DFT results

crystal; case; method; remark; quadrupole coupling eQVzz/h of ⁶⁹Ga [MHz]; net spin on the atom (in its Voronoi cell) [electrons]
Ga1 N1; aluminum-magnesium pair (Al_{Ga}–Mg_{Ga}), charge 0, spin 1/2, about C1 symmetry, nucleus: Ga with 4 N at 1.90 to 1.96 Å, 1.9 Å from the atom with the most spin; r²SCAN on HSE06 geometries; "may not be the lowest state of this charge; not fully relaxed; the cell is far too small for this state"; -12.4; -0.001